{"formula": "Zr3O4", "sg": "Fmmm", "xc": "r2SCAN+rVV10", "optical reflectance for 589 nm light [%]": 69.68, "RI at 589 nm": 1.683, "optical extinction coefficient at a wavelength of 589 nm": 3.873, "RI at 193 nm": 2.071, "optical extinction coefficient at a wavelength of 193 nm": 0.555}
{"formula": "W2Ta5Mo", "sg": "P4/mmm, tetragonal", "xc": "DFT (PBEsol)", "optical reflectance for 589 nm light [%]": 48.03, "optical extinction coefficient at a wavelength of 589 nm": 2.665, "RI at 193 nm": 1.097, "optical extinction coefficient at a wavelength of 193 nm": 3.147}
{"formula": "Cu2ZnGeTe4", "sg": "I-4, tetragonal", "case": "cadmium substituting for copper (Cd_Cu) (site 2 of 2), 10% Cd doping", "xc": "r2SCAN meta-GGA", "optical reflectance for 589 nm light [%]": 29.21, "RI at 589 nm": 3.170, "optical extinction coefficient at a wavelength of 589 nm": 0.724, "RI at 193 nm": 1.613, "optical extinction coefficient at a wavelength of 193 nm": 2.205}
{"formula": "ZnPbSe2", "sg": "P4/mmm", "xc": "rSCAN", "optical reflectance for 589 nm light [%]": 55.56, "optical extinction coefficient at a wavelength of 589 nm": 3.102, "RI at 193 nm": 1.112, "optical extinction coefficient at a wavelength of 193 nm": 1.724}
{"formula": "TiNH", "sg": "P4/nmm, tetragonal", "xc": "LAK", "optical reflectance for 589 nm light [%]": 35.08, "RI at 589 nm": 3.876, "optical extinction coefficient at a wavelength of 589 nm": 0.327, "RI at 193 nm": 2.073, "optical extinction coefficient at a wavelength of 193 nm": 1.633}
{"formula": "LaBiO2IBr", "sg": "Imm2, orthorhombic", "xc": "evGW0@r2SCAN", "optical reflectance for 589 nm light [%]": 15.21, "RI at 589 nm": 2.279, "optical extinction coefficient at a wavelength of 589 nm": 0.000, "RI at 193 nm": 2.876, "optical extinction coefficient at a wavelength of 193 nm": 1.401}
{"formula": "Pd3Pt9Al4", "sg": "Amm2, orthorhombic", "xc": "DFT (PBEsol)", "optical reflectance for 589 nm light [%]": 60.35, "RI at 589 nm": 3.786, "optical extinction coefficient at a wavelength of 589 nm": 3.910, "RI at 193 nm": 1.841, "optical extinction coefficient at a wavelength of 193 nm": 1.714}
{"formula": "LaLuCu2O6", "sg": "R32, rhombohedral", "xc": "BEEF-vdW", "optical reflectance for 589 nm light [%]": 41.69, "RI at 589 nm": 1.454, "optical extinction coefficient at a wavelength of 589 nm": 1.988, "RI at 193 nm": 2.374, "optical extinction coefficient at a wavelength of 193 nm": 0.550}
{"formula": "SrSnO3", "sg": "Imma, orthorhombic", "case": "barium substituting for strontium (Ba_Sr), 25% Ba doping", "xc": "r2SCAN meta-GGA", "optical reflectance for 589 nm light [%]": 11.98, "RI at 589 nm": 2.058, "optical extinction coefficient at a wavelength of 589 nm": 0.000, "RI at 193 nm": 2.380, "optical extinction coefficient at a wavelength of 193 nm": 0.338}
{"formula": "LaPt4Al3", "sg": "C2/m, monoclinic", "xc": "mBEEF", "optical reflectance for 589 nm light [%]": 65.20, "RI at 589 nm": 2.107, "optical extinction coefficient at a wavelength of 589 nm": 3.816, "RI at 193 nm": 1.719, "optical extinction coefficient at a wavelength of 193 nm": 1.598}
{"formula": "FeAl6", "sg": "Cmcm, orthorhombic", "xc": "r2SCAN meta-GGA", "optical reflectance for 589 nm light [%]": 60.96, "RI at 589 nm": 4.609, "optical extinction coefficient at a wavelength of 589 nm": 3.970, "RI at 193 nm": 0.598, "optical extinction coefficient at a wavelength of 193 nm": 2.667}
{"formula": "Nb4SeS11", "sg": "Pm, monoclinic", "xc": "MVS", "optical reflectance for 589 nm light [%]": 39.63, "RI at 589 nm": 4.148, "optical extinction coefficient at a wavelength of 589 nm": 0.991, "RI at 193 nm": 1.729, "optical extinction coefficient at a wavelength of 193 nm": 2.306}
{"formula": "SnSbSe3", "sg": "R-3, rhombohedral", "xc": "rev-vdW-DF2", "optical reflectance for 589 nm light [%]": 45.77, "RI at 589 nm": 4.248, "optical extinction coefficient at a wavelength of 589 nm": 1.948, "RI at 193 nm": 1.216, "optical extinction coefficient at a wavelength of 193 nm": 2.169}
{"formula": "Na3TeF", "sg": "Pm-3m, cubic", "case": "iodine substituting for tellurium (I_Te), 1 in every 8 substituted", "xc": "r2SCAN meta-GGA", "remark": "doubtful", "optical reflectance for 589 nm light [%]": 6.396, "RI at 589 nm": 1.603, "optical extinction coefficient at a wavelength of 589 nm": 0.274, "RI at 193 nm": 1.751, "optical extinction coefficient at a wavelength of 193 nm": 1.233}
{"formula": "Al3GaSe2S2Te2", "sg": "P1, triclinic", "xc": "r2SCAN meta-GGA", "optical reflectance for 589 nm light [%]": 20.55, "RI at 589 nm": 2.659, "optical extinction coefficient at a wavelength of 589 nm": 0.000, "RI at 193 nm": 2.144, "optical extinction coefficient at a wavelength of 193 nm": 1.976}
{"formula": "Sn2SeTe", "sg": "I41/amd", "xc": "rSCAN", "optical reflectance for 589 nm light [%]": 69.25, "RI at 589 nm": 4.290, "optical extinction coefficient at a wavelength of 589 nm": 5.275, "RI at 193 nm": 1.301, "optical extinction coefficient at a wavelength of 193 nm": 1.431}
{"formula": "CoAg3Al4", "sg": "C222, orthorhombic", "xc": "r2SCAN meta-GGA", "optical reflectance for 589 nm light [%]": 67.64, "RI at 589 nm": 2.828, "optical extinction coefficient at a wavelength of 589 nm": 4.505, "RI at 193 nm": 0.884, "optical extinction coefficient at a wavelength of 193 nm": 1.864}
{"formula": "Sc3Pd2PtSn3", "sg": "P-6, hexagonal", "xc": "TM", "optical reflectance for 589 nm light [%]": 53.84, "RI at 589 nm": 3.676, "optical extinction coefficient at a wavelength of 589 nm": 3.161, "RI at 193 nm": 1.303, "optical extinction coefficient at a wavelength of 193 nm": 2.249}
{"formula": "TaMoCN", "sg": "P-3m1, trigonal", "xc": "DFT (PBEsol)", "optical reflectance for 589 nm light [%]": 55.32, "RI at 589 nm": 3.603, "optical extinction coefficient at a wavelength of 589 nm": 3.327, "RI at 193 nm": 2.203, "optical extinction coefficient at a wavelength of 193 nm": 1.969}
{"formula": "Pt9CuIn2", "sg": "P4/mmm, tetragonal", "xc": "TM", "optical reflectance for 589 nm light [%]": 67.80, "RI at 589 nm": 2.881, "optical extinction coefficient at a wavelength of 589 nm": 4.553, "RI at 193 nm": 1.722, "optical extinction coefficient at a wavelength of 193 nm": 1.652}
{"formula": "SnPbSeTe", "sg": "I-4m2, tetragonal", "xc": "v2-sregTM", "optical reflectance for 589 nm light [%]": 63.33, "RI at 589 nm": 5.171, "optical extinction coefficient at a wavelength of 589 nm": 4.280, "RI at 193 nm": 1.256, "optical extinction coefficient at a wavelength of 193 nm": 1.823}
{"formula": "Pd3AuCu4Sn4", "sg": "I4mm", "xc": "DFT (PBEsol)", "optical reflectance for 589 nm light [%]": 68.36, "RI at 589 nm": 1.462, "optical extinction coefficient at a wavelength of 589 nm": 3.525, "RI at 193 nm": 1.035, "optical extinction coefficient at a wavelength of 193 nm": 1.878}
{"formula": "D019 Ni3In", "xc": "r2SCAN meta-GGA", "remark": "doubtful: two programs disagree under PBEsol", "optical reflectance for 589 nm light [%]": 63.41, "optical extinction coefficient at a wavelength of 589 nm": 3.714}
{"formula": "Ti2NbSi2", "sg": "P4/mbm, tetragonal", "xc": "r2SCAN meta-GGA", "optical reflectance for 589 nm light [%]": 50.07, "RI at 589 nm": 3.433, "optical extinction coefficient at a wavelength of 589 nm": 2.802, "RI at 193 nm": 2.018, "optical extinction coefficient at a wavelength of 193 nm": 2.492}